DFT results

When Nb$_5$Te$_4$ (110) (I4/m, #87) (thickness t = 14.5 Å) is calculated with r²SCAN+SOC, the DOS within ~0.2 eV of E$_F$ is 0.510 states/eV per atom.
We ran LAK on a neutral Ca interstitial in RbCaVCl6 (P312) (27-atom cell, from the pure elements) (remark: doubtful: it includes the strain energy of another functional's geometry) and found that its formation enthalpy is -5.8 eV.
When ordered HgSi$_{0.5}$Ge$_{0.5}$O$_3$ (R$\bar{3}$, #148) is calculated with r2SCAN, the E$_{form}$ is -1.4 eV atom⁻¹.
When the (11-20) surface of KRhTe2 (R3m) (4.1 Å film) is calculated with HSE06 (remark: doubtful: it includes the strain energy of another functional's geometry), the γ$_{surf}$ is 0.5 J/m^2.
We ran PBEsol on Ba4N2BrI (C2/m) (remark: doubtful: it relaxed to a cell whose proportions differ from the given one's by over 8%) and found that its calculated electronic band gap is 0.9 eV.
We ran PBEsol on Cu$_3$AgO$_4$ (Fmmm, #69) and found that its mean atomic volume is 12 Å^3/atom.
When CoPd (0001) (R$\bar{3}$m, #166) (thickness t = 8.4 Å) is calculated with HSE06 (remark: doubtful: the run may have ended in a false, metastable or unconverged electronic or spin state), the electron work function is 4.6 eV.
When neutral antisite gallium on the platinum sublattice in PtNi$_2$Ga (I$\bar{4}$m2, #119) (32-atom supercell, elemental reference states) is calculated with MS-PBEl (remark: doubtful: it includes the strain energy of another functional's geometry), the formation enthalpy is 0.0 eV.
When ordered KTa$_{0.5}$Nb$_{0.5}$O$_3$ (Imm2, #44) is calculated with r2SCAN, the a-axis lattice constant is 5.676 Å, the unit-cell edge length b is 7.959 Å and the lattice constant c is 5.688 Å.
When Zn$_3$STe$_2$ (Imm2, #44) is calculated with SevenNet-0+D3(BJ) (machine-learned potential), the E$_{form}$ is -0.5 eV atom⁻¹.
When ZrAl$_2$Si (100) (I4/mmm, #139) (thickness t = 3.8 Å) is calculated with r2SCAN, the calculated electronic band gap is 0.0 eV.
When a neutral missing tellurium atom (site 2 of 3) in Sr$_2$GeTe$_4$ (Ama2, #40) (28-atom supercell, elemental reference states) is calculated with HSE06, the formation enthalpy is 1.7 eV.
When a phosphorus substitutional on carbon (5-fold site) in Mg$_2$C$_3$ (C2/m, #12) (1 of 24 replaced) is calculated with HSE06, the calculated HOMO-LUMO gap is 0.000 eV.
When a neutral missing fluorine atom (site 1 of 2) in LiVF$_6$ (C2/m, #12) (32-atom supercell) is calculated with r2SCAN, the average outward relaxation of the first-neighbor shell around the defect is 0.345 Å and the largest host-atom relaxation distance is 0.350 Å.
We ran r2SCAN on the (11-20) surface of Ir3Co (R-3m) (4.0 Å film) and found that its net magnetic moment μ is 0.6 μ_B/atom.
When neutral antisite magnesium on the cadmium sublattice (site 2 of 2) in Mg$_3$Cd$_2$HgTe$_6$ (Cm, #8) (36-atom supercell) is calculated with HSE06, the calculated max. energy gap near E$_F$ is 1.826 eV and the calculated HOMO-LUMO gap is 1.826 eV.
When Sc$_4$GaC$_2$Sb (11$\bar{2}$0) (P$\bar{6}$m2, #187) (thickness t = 8.3 Å) is calculated with HSE06 (remark: doubtful: it includes the strain energy of another functional's geometry), the γ$_{surf}$ is 1.4 J/m^2.
We ran r2SCAN on a neutral O vacancy (site 2 of 4) in AgSO4 (P-1) (36-atom cell) and found that its average outward relaxation of the first-neighbor shell around the defect is -0.376 Å and its largest host-atom relaxation distance is 1.395 Å.
We ran r2SCAN on MgY3Ir3Zn2 (Amm2) and found that its a-axis lattice constant is 3.984 Å, its unit-cell edge length b is 12.29 Å, its lattice constant c is 7.119 Å, its density ρ is 9.509 g/cm³, its nearest-neighbor distance averaged over all atoms is 2.727 Å and its minimum atomic pair distance r$_{min}$ is 2.622 Å.
We ran PBEsol on FrSeO$_2$F (010) (P2$_1$/m, #11) (thickness t = 9.9 Å) and found that its electron affinity is 3.4 eV.
We ran HSE06 on neutral antisite lithium on the scandium sublattice in LiScTi$_2$O$_6$ (R3, #146) (40-atom supercell, elemental reference states) (remark: doubtful: it includes the strain energy of another functional's geometry) and found that its formation enthalpy is 9.2 eV.
When MnFeCo$_2$Ni$_4$ (P4mm, #99) is calculated with r2SCAN, the a-axis lattice constant is 3.493 Å and the lattice constant c is 7.271 Å.
When Li$_2$CdSiS$_4$ (I$\bar{4}$, #82) is calculated with HISS, the electron effective mass is 0.37 m_e.
We ran HSE06 on Ca$_5$LaN$_4$ (100) (C2/m, #12) (thickness t = 7.6 Å) (remark: doubtful: it includes the strain energy of another functional's geometry) and found that its γ$_{surf}$ is 0.6 J/m^2.
We ran CAM-B3LYP on monoclinic Hg₆SeSTe₄ (Cm) (remark: doubtful: it includes the strain energy of another functional's geometry) and found that its mixing energy relative to Hg$_3$SeTe$_2$ and Hg$_3$STe$_2$ in the Cm structure is 0.580 meV/atom.
When RuPt$_2$NiAl$_4$ (I4/mmm, #139) is calculated with HSE06, the DOS within ~0.4 eV of E$_F$ is 0.251 states/eV per atom.
We ran rVV10 on a 2D slab of MnS$_2$O$_6$F$_2$ (P$\bar{3}$, #147) (2 monolayers) and found that its IP is 6.4 eV.
When La$_2$CoAuC (P4/mmm, #123) is calculated with HSE06, the calculated electronic band gap is 0.0 eV.
When a phosphorus substitutional on oxygen (site 1 of 11) in Magnéli phase Ti$_6$O$_{11}$ (P$\bar{1}$, #2) (1 of 22 replaced) is calculated with r2SCAN, the a-axis lattice constant is 5.590 Å, the unit-cell edge length b is 7.300 Å, the lattice constant c is 9.738 Å, the average bond length at the dopant site (4 nearest neighbors) is 2.344 Å and the volume change per atom is 3.197 %.
We ran HISS+SOC on the (11-20) surface of RaCa2Sb2 (P-3m1) (10.3 Å film) (remark: doubtful: it includes the strain energy of another functional's geometry) and found that its γ$_{surf}$ is 0.6 J/m^2.
We ran LDA on a (10$\bar{1}$0)-cut slab of Li$_3$LaAs$_2$ (≈11-Å-thick layer) (remark: doubtful: the gap is so narrow that the bands may be crossed or inverted) and found that its calculated lowest direct bandgap is 0.318 eV.
We ran HSE06 on the (10-11) surface of CaZn2Bi2 (P-3m1) (3.5 Å film) and found that its calculated lowest direct bandgap is 1.228 eV.